HISS predicts that interstitial F atom in the vicinity of the a-SiO2/a-InGaZnO4 interface (a-InGaZnO4, 1.7 Å from interface 2, bonding 1 Ga + 1 Zn (charge +1) / 1 In + 1 Zn (charge -1)) (remark: one site in one model; includes a wider rearrangement of the stack; involves a charge at which the stack's own anions bond to each other; the defect moves or rebonds away from this site; its depth differs with its charge; the same calculation in HSE06 missed its lab check) has an ε(+1/-1) − E_VBM, a-InGaZnO4 of 1.40 eV.
TASK predicts that O vacancy with added S near the amorphous Al2O3/amorphous InGaZnO4 interface (distance from interface 1 into the amorphous Al2O3: 5.1 Å) (remark: one site in one model; the glass itself may hold the carrier; the passivant doesn't stay bonded at the defect; the defect moves or rebonds away from this site; includes a wider rearrangement of the stack; an unsure charge correction; the same calculation in HSE06 missed its lab check) has an ε(+6/+4) − E_VBM, a-InGaZnO4 of 0.38 eV.
HISS predicts that near-interface Ga_Hf in an a-HfO2/a-InGaZnO4 stack (a-HfO2 side, 1.7 Å from interface 2, site with 6 O nearest neighbors) (remark: one site in one model; involves a charge at which the stack's own anions bond to each other; the same calculation in HSE06 missed its lab check) has an ε(+1/-1) − E_VBM, a-InGaZnO4 of 2.37 eV.